First-principles data

Se2Te5Zn7 (Cm, #8), bismuth atom occupying a tellurium lattice site (BiTe) (site 1 of 5), 1 in 15 by MACE-MPA-0 (machine-learned potential) => substitution energy 1.50 eV